We ran Stillinger-Weber (force field) on ordered Cd0.25Zn0.75Se in R3m, #160 ((11-20) biaxial strain, ε = -1.2%) (remark: without LO-TO splitting) and found that its highest phonon wavenumber at q = 0 (without LO–TO splitting) is 334 cm^-1.